Simulation summary

## CuI in P4/nmm, +1% [110] uniaxial strain
PET-OMAD-S+D3(BJ) (machine-learned potential) results
lowest Γ-point phonon frequency excluding acoustic modes (imaginary reported as negative): 26.56 cm^-1

## C, sheet
DFT (PBE) results
lowest Γ-point phonon frequency excluding acoustic modes (imaginary reported as negative): 870.4 cm^-1

## hexagonal FeSe
PET-OMat-S (machine-learned potential) results
lowest Γ-point phonon frequency excluding acoustic modes (imaginary reported as negative): 121.1 cm^-1

## GaInAsSb in Pmm2, with the lattice vectors of InGaPSb
DFT (PBE) results
lowest Γ-point phonon frequency excluding acoustic modes (imaginary reported as negative): 41.12 cm^-1

## TaSF2 in P4/mmm
PET-MAD-S 1.6 (machine-learned potential) results
lowest Γ-point phonon frequency excluding acoustic modes (imaginary reported as negative): 150.9 cm^-1

## Li4AsH in I41/a, -2.25% uniaxial strain along [001]
r2SCAN+D3(BJ)-ATM results
lowest Γ-point phonon frequency excluding acoustic modes (imaginary reported as negative): 92.34 cm^-1
mean high-frequency relative permittivity: 6.154
zero-frequency electronic refractive index (directional average): 2.481

## beta-SnSe, +1% equibiaxial strain in (010)
rev-vdW-DF2 results
lowest Γ-point phonon frequency excluding acoustic modes (imaginary reported as negative): -54.31 cm^-1

## L10 AlTi, at 3 GPa
DFT (PBE) results
lowest Γ-point phonon frequency excluding acoustic modes (imaginary reported as negative): 273.5 cm^-1

## NiPtSi in F-43m
DFT (PBEsol) results
lowest Γ-point phonon frequency excluding acoustic modes (imaginary reported as negative): 209.9 cm^-1

## NaLiTaNbO6 in C2
DFT (PBE) results
lowest Γ-point phonon frequency excluding acoustic modes (imaginary reported as negative): 67.85 cm^-1

## RbCsI2 in P-3m1
DFT (PBE) results
lowest Γ-point phonon frequency excluding acoustic modes (imaginary reported as negative): 39.15 cm^-1
mean high-frequency relative permittivity: 2.720

## Ga3NP2 in P3m1
PET-MAD-S 1.6 (machine-learned potential) results
lowest Γ-point phonon frequency excluding acoustic modes (imaginary reported as negative): 77.10 cm^-1

## KRbS3 in Cmc21, +1.5% [001] uniaxial strain
DFT (PBEsol) results
lowest Γ-point phonon frequency excluding acoustic modes (imaginary reported as negative): 51.46 cm^-1
mean high-frequency relative permittivity: 4.167
zero-frequency electronic refractive index (directional average): 2.041

## cubic BaZrO3 in Pm-3m, at 6 GPa
PET-OMat-S (machine-learned potential) results
lowest Γ-point phonon frequency excluding acoustic modes (imaginary reported as negative): 119.5 cm^-1

## Pd2FeMn in P4/mmm
PET-OMat-S (machine-learned potential) results
remark: not the ground state
lowest Γ-point phonon frequency excluding acoustic modes (imaginary reported as negative): 112.5 cm^-1

## Nb2CaBaO6 in P4mm
MACE-MPA-0 (machine-learned potential) results
lowest Γ-point phonon frequency excluding acoustic modes (imaginary reported as negative): 99.15 cm^-1

## Cu3Au-type SnPt3, biaxially strained by -2.25% in the (110) plane, cell otherwise fixed
PET-OMAD-S (machine-learned potential) results
lowest Γ-point phonon frequency excluding acoustic modes (imaginary reported as negative): 98.79 cm^-1

## Mo2S3Se in P3m1, -1.5% uniaxial strain along [1-100]
GFN1-xTB (tight binding) results
remark: doubtful: it relaxed to a cell whose proportions differ from the given one's by over 8%
lowest Γ-point phonon frequency excluding acoustic modes (imaginary reported as negative): 19.44 cm^-1

## Zn2Au3 in R-3m
PET-MAD-S 1.6 (machine-learned potential) results
lowest Γ-point phonon frequency excluding acoustic modes (imaginary reported as negative): 28.76 cm^-1

## Al2CuIr in P4/mmm
DFT (PBEsol) results
lowest Γ-point phonon frequency excluding acoustic modes (imaginary reported as negative): 63.08 cm^-1

## NbGeSiO6 in P2
MACE-MPA-0 (machine-learned potential) results
remark: doubtful: it relaxed to a cell whose proportions differ from the given one's by over 8%
lowest Γ-point phonon frequency excluding acoustic modes (imaginary reported as negative): -55.98 cm^-1

## L10 PdPt
revTPSS results
lowest Γ-point phonon frequency excluding acoustic modes (imaginary reported as negative): 156.5 cm^-1

## WV in Cmmm
DFT (r2SCAN) results
lowest Γ-point phonon frequency excluding acoustic modes (imaginary reported as negative): 221.3 cm^-1

## ZrHfO4 in I41md
DFT (PBE) results
lowest Γ-point phonon frequency excluding acoustic modes (imaginary reported as negative): 72.00 cm^-1

## SnZn4SiO8 in I-4
DFT (r2SCAN) results
lowest Γ-point phonon frequency excluding acoustic modes (imaginary reported as negative): 81.21 cm^-1

## Mg3SeTe2 in P63mc
SevenNet-l3i5 (machine-learned potential) results
lowest Γ-point phonon frequency excluding acoustic modes (imaginary reported as negative): 24.67 cm^-1

## MgPb in P4/mmm, +2.4% biaxial strain in the (001) plane
SevenNet-0 (machine-learned potential) results
remark: doubtful: it relaxed to a cell whose proportions differ from the given one's by over 8%
lowest Γ-point phonon frequency excluding acoustic modes (imaginary reported as negative): 111.5 cm^-1

## SnGaNiMn in F-43m
PET-OMat-S (machine-learned potential) results
lowest Γ-point phonon frequency excluding acoustic modes (imaginary reported as negative): 84.68 cm^-1

## Ag6ZnSi in Pmm2
DFT (PBE) results
lowest Γ-point phonon frequency excluding acoustic modes (imaginary reported as negative): 51.46 cm^-1

## ScIn2AlO6 in R3
MACE-MPA-0 (machine-learned potential) results
lowest Γ-point phonon frequency excluding acoustic modes (imaginary reported as negative): 134.8 cm^-1

## ZnPtGe2 in P-3m1
DFT (PBE) results
lowest Γ-point phonon frequency excluding acoustic modes (imaginary reported as negative): 47.89 cm^-1

## layered LiCoO2 in R-3m, +4.5% uniaxial strain along [0001]
DFT (PBEsol) results
lowest Γ-point phonon frequency excluding acoustic modes (imaginary reported as negative): 203.2 cm^-1